Formula & Symmetry & Method & Remark & Energy of mixing from PtS and PtO in the P42/mmc structure [meV/atom] \\
\hline
orthorhombic OPt2S & #69 & LDA & doubtful: it includes the strain energy of another functional's geometry & 64.30 \\